Computed values

LDA predicts that an anatase TiO₂ supercell of 8 formula units with 1 Gd substituting for Ti and 1 F for O (minimum-energy configuration among those tried, stress σ = 0, SG Cm, ideal anatase axes a ≤ b) (remark: the same calculation in r2SCAN+rVV10 missed its lab check; the cell is polar, so this may be a frozen ferroelectric's response) has a soft-mode frequency along a of 270 cm-1, a soft-mode frequency along b of 45 cm-1, a soft-mode frequency along c of 354 cm-1, a soft-mode share of the ionic permittivity along a of 0.44, a soft-mode share of the ionic permittivity along b of 0.23 and a soft-mode share of the ionic permittivity along c of 0.24.
rev-vdW-DF2 gives the reaction SiI2CH3* → CH3* + SiI2* on Si-terminated hexagonal MoSi2(10-11) (remark: not checked against measurements; the surface itself rearranges) a reaction energy (each species adsorbed separately) of -0.38 eV.
transition-state theory on RPBE//r2SCAN+rVV10 predicts that the reaction SiH3* + H* → SiH2* + H2(g) (elimination from an adsorbed fragment; the group's H leaves with the other site's H, and its Si atom bonds to that site) at two neighbouring top atoms (Si-SiH3 and Si-H) on otherwise H-covered 4H-SiC(0001) (0.98 nm² cell) (remark: not checked against measurements) has a log10 of the rate constant of crossing the barrier in s⁻¹ (1100 °C) of 2.2, a log10 of the rate constant of crossing the barrier in s⁻¹ (1350 °C) of 3.9 and a log10 of the rate constant of crossing the barrier in s⁻¹ (1600 °C) of 5.1.
PBEsol (partly with r2SCAN force constants) + T-matrix gives the Ag_Ga defect in zinc-blende gallium(III) arsenide (charge state -2) (remark: not checked against measurements; the defect's scattering is probably a little low; a weak resonance can come from the cell's size) a resonant phonon-scattering frequency of 1.4 THz.
B2GP-PLYP-D3(BJ)//ωB97X-D3(BJ) gives the electron-induced dipolar dissociation of gaseous SFBr into F⁻ and SBr⁺ (remark: not checked against measurements) a thermochemical threshold energy at 0 K of 9.27 eV.
PBE0-D3(BJ)//ωB97X-D3(BJ) predicts that the gas-phase dissociative ionization e⁻ + TeCl(OiPr) → Te(OiPr)⁺ + Cl + 2 e⁻ (remark: not checked against measurements) has a thermochemical threshold energy at 0 K of 10.75 eV.
r2SCAN-D4//ωB97X-D3(BJ) gives the gas-phase dissociation WCp(CO)2(NO) → W(CO)2(NO) + Cp (remark: not checked against measurements) a bond dissociation energy at 0 K of 5.47 eV.
r2SCAN ΔSCF on r2SCAN+rVV10 geometries predicts that an O atom (in C7H7O; bonded to C, and to Si of the surface) of reacted benzaldehyde (turned into C7H7O (with H from the slab, on Si)) on Si(100)-(2×1) with two H atoms per dimer, one at each end (adsorbed at a surface density of 0.85 × 10¹⁴ per cm²) (remark: its lab check passed, but had no case like this; other products may be lower) has a core-level O 1s binding energy (from the vacuum level of the adsorbate-free surface, calibrated to one measured line) of 536.29 eV.
transition-state theory on ωB97M-V//r2SCAN+rVV10 gives the reaction Mo(CO)6 → Mo(CO)5* + CO at a full inhibitor layer of (dimethylamino)trimethylsilane (bound by SiMe3(NMe2) + H* → SiC3H9* + C2H7N; 2.7 per nm²), less one molecule per cell, on amorphous Al₂O₃ film surface with an areal OH density of 7.2/nm² (surface cell area 1.11 nm², p = 10 Pa) (remark: not checked against measurements; one patch of a glass that a learned potential made; the slab has a lower form; with estimated vibrations) a log10 of the net rate per site in s⁻¹, ignoring competing reactions (150 °C) of -8.5, a log10 of the net rate per site in s⁻¹, ignoring competing reactions (250 °C) of -7.1 and a log10 of the net rate per site in s⁻¹, ignoring competing reactions (350 °C) of -6.2.
ωB97M-V//ωB97X-D3(BJ) predicts that the oxidative addition reaction Pt(CH₃)₂ + H₂O → PtH(CH₃)₂(OH) in the gas phase (remark: this method missed its lab check on transition metals' reaction enthalpies) has a reaction enthalpy at 298 K of 6.6 kJ/mol, a Gibbs energy of reaction at 100 °C and 1 bar of 59.0 kJ/mol, a Gibbs energy of reaction at 200 °C and 1 bar of 73.2 kJ/mol, a Gibbs energy of reaction at 300 °C and 1 bar of 87.2 kJ/mol and a Gibbs energy of reaction at 400 °C and 1 bar of 101.1 kJ/mol.
PBE0-D3(BJ) on r2SCAN+rVV10 geometries gives the reaction Si-F + HBr → Si-Br + HF of one molecule with one Si-F bond in FSG dielectric (SiOF) with [F] = 7 at.% (Si₃₆F₈O₆₈) (for one typical Si–F bond of length 1.57 Å, with Si bound to 1 F and 3 O and the departing F bound to 1 Si) (remark: the glass is a bond-switching model) a theoretical gap of the cell at Γ (before the molecule comes) of 8.45 eV, a theoretical gap of the cell at Γ (with the molecule beside it, before it reacts) of 7.14 eV, a theoretical gap of the cell at Γ (at the transition state) of 7.42 eV and a theoretical gap of the cell at Γ (in the product) of 7.42 eV.
r2SCAN+rVV10 on rev-vdW-DF2 geometries predicts that an ordered monolayer of the alcohol C8H18O (R-OH → RO* + ½ H2, R = octyl) on clean tungsten (110) surface (4.72 molecules per square nanometre, with 1 in the computational cell) (remark: this kind of calculation missed its lab check; such changes were mostly too negative) has a change in work function on coating of -2.47 eV.
ωB97M-V//r2SCAN+rVV10 gives the reaction Zr* + 4 F* + Sn(acac)2(g) → ZrF3(acac)(g) + SnF(acac)(g) at the added Zr atom (originally bonded to 6 F) on β-ZrF4(100) with one added ZrF4 unit (1.54 nm² cell) (remark: r2SCAN+rVV10 missed its lab check on which materials etch) an overall reaction energy per atom removed of 1.60 eV.
LAK on r2SCAN geometries gives an O atom (bonded to 1 In, 1 Ga and 1 Zn; 3.17 Å from the defect) at interstitial H (charge -1; as a hydroxyl; nearest metals Ga at 2.3 Å, Zn at 2.5 Å, Zn at 2.5 Å, Zn at 2.5 Å and Ga at 2.6 Å) in a-InGaZnO (In:Ga:Zn = 4:2:3) (remark: such values missed their lab check; a learned potential made the glass; it may ionize in a larger cell; metals trap two of the electrons, and in HSE06 such forms are almost never as stable as charge +1) a quadrupole coupling C_Q of ¹⁷O of 5.27 MHz.
r2SCAN gives an In atom (bonded to 6 O; 3.54 Å from the defect) at an O vacancy (charge 0; the missing O was bonded to 1 In and 2 Ga; nearest metals Ga at 2.0 Å, In at 2.0 Å, Ga at 2.7 Å, Ga at 3.2 Å and In at 3.5 Å) in amorphous In-Ga-O with In:Ga = 3:1 (remark: such values missed their lab check, which had only other elements; a learned potential made the glass) a quadrupole coupling C_Q of ¹¹⁵In of 188 MHz and a field-gradient asymmetry η of 0.59.
r2SCAN predicts that an O atom (bonded to 3 In; 3.47 Å from the defect) at an O vacancy holding one H (charge +1; as H on metal; the missing O was bonded to 3 In and 1 Ga; nearest metals Ga at 2.0 Å, In at 2.3 Å, In at 2.4 Å, In at 2.5 Å and In at 2.9 Å) in a-InGaZnO (In:Ga:Zn = 3:1:1) (remark: such values missed their lab check; a learned potential made the glass) has a quadrupole coupling C_Q of ¹⁷O of 4.89 MHz and a field-gradient asymmetry η of 0.63.
a collision-limit estimate on ωB97M(2)//PBE0-D3(BJ) predicts that the gas-phase reaction BMe2(NH2) → BMe(NH2) + Me (remark: not checked against measurements) has a log10 of an upper bound on the high-pressure rate constant in s⁻¹ (200 °C) of -29.7, a log10 of an upper bound on the high-pressure rate constant in s⁻¹ (300 °C) of -21.2 and a log10 of an upper bound on the high-pressure rate constant in s⁻¹ (400 °C) of -15.3.
RPBE on r2SCAN+rVV10 geometries gives lone platinum adatom on suspended monolayer graphene with a subnanometre one-ring pore (six C atoms removed) whose 6 edge atoms are each capped by one fluorine atom (remark: not checked against measurements; a trap on the path costs more to leave) a barrier to pass through the sheet from where it lands of 1.88 eV.
HSE06 predicts that the (Ge_Al + O_N) complex in wurtzite aluminium nitride (P6₃mc) (energetically preferred configuration in each charge state) (remark: not checked against measurements) has a relaxation volume (charge -2, Fermi level at the valence band top) of 13.3 Å³, a relaxation volume (charge -2, Fermi level at the conduction band bottom) of -0.7 Å³, a slope of the formation energy with tensile biaxial strain in the (001) plane (charge -2, Fermi level at the valence band top) of -379 meV/%, a slope of the formation energy with tensile strain under uniaxial stress along [100] (charge -2, Fermi level at the valence band top, minimum over orientations) of -155 meV/% and a slope of the formation energy with tensile strain under uniaxial stress along [100] (charge -2, Fermi level at the valence band top, maximum over orientations) of -94 meV/%.
rev-vdW-DF2 predicts that propene adsorbed on bare Cu(111) (coverage 1.14 per nm², intact) (remark: the same calculation in r2SCAN+rVV10 missed its lab check) has an adsorption energy (negative if bound) of -0.44 eV.
optB88-vdW//rev-vdW-DF2 gives the reaction Co(acac)2(g) + 2 SiH4(g) → CoSi2(s) + 2 CH3CCH(g) + C2H4(g) + 2 CO(g) + 3 H2(g) + 2 H2O(g) (acac: acetylacetonate) (remark: this method missed its lab check, putting depositions too far uphill) an electronic reaction energy of 4.69 eV, a reaction free energy with each gas at 1 bar (200 °C) of -0.70 eV, a reaction free energy with each gas at 1 bar (300 °C) of -1.73 eV and a reaction free energy with each gas at 1 bar (400 °C) of -2.77 eV.
HSE06 (relaxed in HSE06) gives a V_O filled by one H in amorphous In-Zn-O, In:Zn = 2:1 (Fermi level at the conduction-band minimum, relative to ½O₂ and ½H₂) (remark: a learned potential made the glass; not checked against measurements) a standard deviation over sites of the formation energy (charge +1) of 0.26 eV.
CCSD(T)//PBE0-D3(BJ) gives the gas-phase reaction GaH2(NEtMe) → GaH2(NHMe) + C2H4 (remark: not checked against measurements) an activation enthalpy at 298 K (one step) of 302.6 kJ/mol.
ωB97X-D3(BJ) predicts that gaseous GeF2I2⁺ (doublet, cation of: difluorodiiodogermane) has a Hirshfeld charge on the Ge atom of 0.58 e, a Hirshfeld charge on each F atom of -0.15 e, a Hirshfeld charge on each I atom of 0.36 e, a Hirshfeld spin population on the Ge atom of 0.01, a Hirshfeld spin population on each F atom of 0.00 and a Hirshfeld spin population on each I atom of 0.50.